At the r2SCAN ΔSCF on r2SCAN+rVV10 geometries level, a surface C atom (bonded to 3 H, and to C of the adsorbate; 0.3 Å below the adsorbate-free surface's top heavy atom) beside reacted benzaldehyde (turned into C8H9O (with CH3 from the slab, on Si)) on α-cristobalite SiO2(101) with 2.4 OSiMe3 and 2.4 OH per nm² (coverage 0.61 per nm²) (remark: its lab check passed, but had no case like this; one of several forms of this termination; other products may be lower) shows a core-level C 1s binding energy (from the vacuum level of the adsorbate-free surface, calibrated to one measured line) of 289.43 eV. At the r2SCAN ΔSCF on r2SCAN+rVV10 geometries level, a C atom (bonded to 2 H, N and C; one of 2 alike) of intact adsorbed HNEt2 on pristine CoSi2(111) terminated by a complete Si–Co–Si triple layer (coverage = 0.91/nm2) (remark: its lab check passed, but had no case like this) shows a core-level C 1s binding energy (from the Fermi level, calibrated to one measured line) of 285.93 eV. According to RPBE ΔSCF on r2SCAN+rVV10 geometries, a C atom (in C4F5; bonded to C and 2 F; one of 2 alike) of reacted hexafluorobutadiene (split into C4F5 (on Ti) and F (on Ti)) on clean TiN(100) (coverage = 0.86/nm2) (remark: its lab check passed, but had no case like this; other products may be lower) has a core-level C 1s binding energy (from the Fermi level, calibrated to one measured line) of 288.13 eV. At the HSE06 ΔSCF on r2SCAN+rVV10 geometries level, a C atom (in C3H9Si; bonded to 3 H and Si; one of 3 alike) of reacted SiMe3(NHSiMe3) (split into C3H9Si (on O) and C3H10NSi (on Zr)) on clean (-111)-oriented monoclinic ZrO2 surface (coverage = 0.75/nm2) (remark: its lab check passed, but had no case like this; other products may be lower) shows a core-level C 1s binding energy (from the vacuum level of the adsorbate-free surface, calibrated to one measured line) of 289.39 eV. According to PBEsol ΔSCF on r2SCAN+rVV10 geometries, a C atom (in C10H24N3W; bonded to 3 H and N; one of 2 alike) of reacted W(NtBu)2(NMe2)2 (split into C10H24N3W (on Ru) and C2H6N (on Ru)) on bare Ru(0001) (coverage 0.63 per nm²) (remark: its lab check passed, but had no case like this; other products may be lower) has a core-level C 1s binding energy (from the Fermi level, calibrated to one measured line) of 285.40 eV. At the HSE06 ΔSCF on r2SCAN+rVV10 geometries level, a C atom (bonded to 3 H and C; one of 2 alike) of intact adsorbed AlMe2(OiPr) on clean Si(100)-p(2×2) with buckled dimers (coverage = 0.85/nm2) (remark: its lab check passed, but had no case like this; at best metastable, as a reacted form is lower) shows a core-level C 1s binding energy (from the vacuum level of the adsorbate-free surface, calibrated to one measured line) of 289.75 eV. At the r2SCAN ΔSCF on r2SCAN+rVV10 geometries level, a C atom (bonded to H, O and 2 C) of intact adsorbed AlMe2(OiPr) on p(2×2)-O/Ir(111) (0.25 ML, fcc hollow) (coverage = 0.98/nm2) (remark: its lab check passed, but had no case like this; at best metastable, as a reacted form is lower) shows a core-level C 1s binding energy (from the Fermi level, calibrated to one measured line) of 285.19 eV. At the RPBE ΔSCF on r2SCAN+rVV10 geometries level, a C atom (in C2H5S; bonded to 2 H, C and S) of reacted EtSH (split into C2H5S (on Rh) and H (on Rh)) on bare Rh(111) (coverage 1.01 per nm²) (remark: its lab check passed, but had no case like this; other products may be lower) shows a core-level C 1s binding energy (from the Fermi level, calibrated to one measured line) of 284.90 eV. According to RPBE ΔSCF on r2SCAN+rVV10 geometries, a C atom (bonded to 3 H and N; one of 3 alike) of gaseous trihydrido(trimethylamine)aluminium (AlH3(NMe3)) (in the isolated-molecule limit) (remark: its lab check passed, but lacked some of these elements) has a core-level C 1s binding energy (from the vacuum level, calibrated to one measured line) of 292.06 eV and a core-level C 1s binding-energy shift (relative to C bonded to 4 H in gaseous CH4) of 1.22 eV. At the RPBE ΔSCF on r2SCAN+rVV10 geometries level, a C atom (bonded to 3 H and C) of intact adsorbed EtI on bare Mo(110) (coverage 0.89 per nm²) (remark: its lab check passed, but had no case like this; at best metastable, as a reacted form is lower) shows a core-level C 1s binding energy (from the Fermi level, calibrated to one measured line) of 284.67 eV. At the HSE06 ΔSCF on r2SCAN+rVV10 geometries level, a C atom (bonded to H, O and C) of intact adsorbed benzaldehyde on amorphous HfO2 with 6.7 OH groups/nm² (coverage = 0.84/nm2) (remark: its lab check passed, but had no case like this; one small patch, and a learned potential made the glass; less sure, as electrons probably drifted into a level that the hole pulls down) shows a core-level C 1s binding energy (from the vacuum level of the adsorbate-free surface, calibrated to one measured line) of 292.34 eV. At the RPBE ΔSCF on r2SCAN+rVV10 geometries level, a C atom (bonded to 2 H and 2 C; C-C 1.52 Å) of gaseous butylamine (BuNH2) (isolated molecule) shows a core-level C 1s binding energy (from the vacuum level, calibrated to one measured line) of 290.53 eV and a core-level C 1s binding-energy shift (relative to C bonded to 4 H in gaseous CH4) of -0.31 eV. At the PBEsol ΔSCF on r2SCAN+rVV10 geometries level, a C atom (bonded to 3 H and Si; one of 3 alike) of gaseous (hexafluoroacetylacetonato)(vinyltrimethylsilane)copper (Cu(hfac)(vtms)) (in the isolated-molecule limit) (remark: its lab check passed, but lacked some of these elements) shows a core-level C 1s binding energy (from the vacuum level, calibrated to one measured line) of 289.96 eV and a core-level C 1s binding-energy shift (relative to C bonded to 4 H in gaseous CH4) of -0.88 eV. According to PBEsol ΔSCF on r2SCAN+rVV10 geometries, a C atom (bonded to H and 2 C, and to 2 W of the surface; C-C 1.46 to 1.47 Å, C-surface W 2.43 to 2.45 Å; one of 2 alike) of intact adsorbed PhSH on clean W(110) (coverage = 0.88/nm2) (remark: its lab check passed, but had no case like this; at best metastable, as a reacted form is lower) has a core-level C 1s binding energy (from the Fermi level, calibrated to one measured line) of 284.85 eV. According to HSE06 ΔSCF on r2SCAN+rVV10 geometries, a C atom (in C6MoO6; bonded to O and Mo; 2.2 Å above the adsorbate-free surface's top heavy atom; one of 4 alike) of reacted Mo(CO)6 (turned into C6H2MoNO6 (with NH2 from the slab, on Si)) on amorphous Si3N4 with 4.3 NH2 and 4.3 NH per nm² (coverage 0.86 per nm²) (remark: its lab check passed, but had no case like this; one small patch, and a learned potential made the glass; the surface is metastable, as it has a lower form; other products may be lower) has a core-level C 1s binding energy (from the vacuum level of the adsorbate-free surface, calibrated to one measured line) of 291.13 eV. At the r2SCAN ΔSCF on r2SCAN+rVV10 geometries level, a C atom (in C4H10AlO; bonded to 3 H and Al) of the adsorbed product of the step N-H* + AlMe2(OiPr) → N-AlMe(OiPr)* + CH4 on AlN(10-10) fully covered with Al-NH2 and N-H groups (one NH2 per top Al, one H per top N) (coverage = 1.08/nm2) (remark: its lab check passed, but had no case like this; the product may have lower forms) shows a core-level C 1s binding energy (from the vacuum level of the adsorbate-free surface, calibrated to one measured line) of 287.86 eV.